First-principles data

DFT-PBE predicts that CoFeNi2 in P4mm (+2% uniaxial strain along [001], other dimensions held) has a net magnetic moment μ of 1.38 Bohr magnetons per atom. r2SCAN+rVV10 gives CdCuGeSiO6 in R3 a net magnetic moment μ of 0.10 Bohr magnetons per atom.